Simulation summary

When ordered Mg0.5Zn0.5Ga [Pnma, no. 62] is calculated with r2SCAN, the magnitude of e²qQ/h at the Zn site is 5.22 MHz and the maximum zinc nuclear quadrupole resonance (NQR) frequency is 1.53 MHz.
We ran r2SCAN+rVV10 on the rubidium sodium silver bromide RbNa2AgBr4 [Cmcm, no. 63] and found that its magnitude of e²qQ/h at the Na site is 0.941 MHz, its maximum sodium nuclear quadrupole resonance (NQR) frequency is 0.479 MHz, its EFG tensor eigenvalue Vzz for Ag is 0.87 ×10²¹ V/m² and its asymmetry parameter of the electric field gradient at Ag is 0.19.
We ran r2SCAN on intermetallic CuZn3Ga [Cmcm, no. 63] and found that its magnitude of e²qQ/h at the Ga site is 26.1 MHz and its maximum gallium nuclear quadrupole resonance (NQR) frequency is 14.0 MHz.
We ran r2SCAN on SrAl2Cm2O7 [I4/mmm] and found that its magnitude of e²qQ/h at the Al site is 4.96 MHz and its maximum aluminum nuclear quadrupole resonance (NQR) frequency is 1.49 MHz.
We ran r2SCAN on intermetallic VCrMn2 [P4/mmm, no. 123] and found that its magnitude of e²qQ/h at the Cr site is 5.87 MHz, its maximum chromium nuclear quadrupole resonance (NQR) frequency is 2.93 MHz, its EFG tensor eigenvalue Vzz for Mn is 0.17 ×10²¹ V/m², its asymmetry parameter of the electric field gradient at Mn is 0.00, its magnitude of e²qQ/h at the Mn site is 1.34 MHz and its maximum manganese nuclear quadrupole resonance (NQR) frequency is 0.401 MHz.
We ran r2SCAN+rVV10 on HgC4N2H4Cl2 [C2/m, no. 12] and found that its magnitude of e²qQ/h at the Cl site is 16.1 MHz and its maximum chlorine nuclear quadrupole resonance (NQR) frequency is 8.08 MHz.
We ran r2SCAN+rVV10 on the titanium sulfide TiS2 [R-3m, no. 166] and found that its magnitude of e²qQ/h at the S site is 2.47 MHz and its maximum sulfur nuclear quadrupole resonance (NQR) frequency is 1.24 MHz.
We ran r2SCAN on intermetallic NiCuZn [C2/c, no. 15] and found that its magnitude of e²qQ/h at the Cu site is 8.76 MHz, its maximum copper nuclear quadrupole resonance (NQR) frequency is 4.50 MHz, its EFG tensor eigenvalue Vzz for Zn is 1.22 ×10²¹ V/m², its asymmetry parameter of the electric field gradient at Zn is 0.06, its magnitude of e²qQ/h at the Zn site is 3.61 MHz and its maximum zinc nuclear quadrupole resonance (NQR) frequency is 1.08 MHz.
When intermetallic GdAuZn2 [Cmcm, no. 63] is calculated with r2SCAN, the magnitude of e²qQ/h at the Zn site is 6.37 MHz and the maximum zinc nuclear quadrupole resonance (NQR) frequency is 1.77 MHz.
We ran r2SCAN on NaGd(SO4)2·H2O [P3221, no. 154] and found that its magnitude of e²qQ/h at the Gd site is 160 MHz, its maximum gadolinium nuclear quadrupole resonance (NQR) frequency is 87.5 MHz, its EFG tensor eigenvalue Vzz for H is 4.17 ×10²¹ V/m², its asymmetry parameter of the electric field gradient at H is 0.12, its magnitude of e²qQ/h at the H site is 0.288 MHz and its maximum hydrogen nuclear quadrupole resonance (NQR) frequency is 0.225 MHz.
When intermetallic Zr2Pd4GaAl [P-3m1, no. 164] is calculated with r2SCAN, the magnitude of e²qQ/h at the Ga site is 45.4 MHz, the maximum gallium nuclear quadrupole resonance (NQR) frequency is 22.7 MHz, the EFG tensor eigenvalue Vzz for Al is 3.89 ×10²¹ V/m², the asymmetry parameter of the electric field gradient at Al is 0.00, the magnitude of e²qQ/h at the Al site is 13.8 MHz and the maximum aluminum nuclear quadrupole resonance (NQR) frequency is 4.14 MHz.
When Cs2HgH2Br6 [C2/m, no. 12] is calculated with r2SCAN+rVV10, the magnitude of e²qQ/h at the H site is 0.116 MHz and the maximum hydrogen nuclear quadrupole resonance (NQR) frequency is 0.088 MHz.